Calculated properties

Ga4PAsSb2 (Cm) by HSE06 hybrid DFT -> calculated direct band gap 1.047 eV
y-YDS by HSE06@PBE -> calculated direct band gap 7.051 eV
orthorhombic InGaPAs (Pmm2, no. 25), uniaxial strain ε = -1.2% along [010] by PBE0 -> calculated direct band gap 1.603 eV
monoclinic ordered Mg0.375Zn0.625S (Pm, no. 6), biaxially strained by -1% in the (100) plane by HSE06@PBE -> calculated direct band gap 3.556 eV
SiP2O7 (P63/m), +1.5% biaxial strain in the (0001) plane by HSE06@PBE -> calculated direct band gap 8.000 eV
rhombohedral SbI3 (R-3) by PBE+D3 -> calculated direct band gap 2.006 eV; vs observed: band gap 2.3 eV
monoclinic ScAgBr4 (P2/m, no. 10), -2.4% [001] uniaxial strain, lateral dimensions fixed by vdW-DF-C09 -> calculated direct band gap 1.272 eV
CdI2-type magnesium iodide, biaxially strained by +0.8% in the (0001) plane by GW (G₀W₀@PBE) -> calculated direct band gap 5.310 eV
hexagonal GST-147 (P-3m1, no. 164) by WC (remark: doubtful: the gap is so narrow that the bands may be crossed or inverted) -> calculated direct band gap 0.085 eV
Sr2ZrPbO6 (P4/mmm) by r2SCAN meta-GGA -> calculated direct band gap 2.465 eV
In4Al2P3Sb3 (Cm) by PBE+D3(BJ) -> calculated direct band gap 0.181 eV
orthorhombic Cd2SnMgSe4 (Pmm2, no. 25) by PBE0@PBE -> calculated direct band gap 2.728 eV